DFT results

crystal & system & functional & remark & result \\
\hline
Nb at the Σ11 (113)[1-10] symmetric tilt grain boundary in bcc Mo & one solute atom per 0.99 nm² & PBEsol & only its sign in r2SCAN was checked against measurements & Rice-Wang change in work of separation per solute atom, solute at its most stable site on either fracture surface (negative if embrittling) 0.39 eV \\
excess Al atom in non-crystalline WSi₂ & relaxation started from the biggest holes in the network, averaged over sites & PBEsol on r2SCAN geometries & the same calculation in r2SCAN missed its lab check; a learned potential made the glass; other atoms move most in some hops; a lower path may be missing; single hops understate the barrier to diffusion & min E_m (single hop) 1.06 eV; dissolution energy at the saddle point of the lowest-barrier hop, relative to bulk Al 0.81 eV \\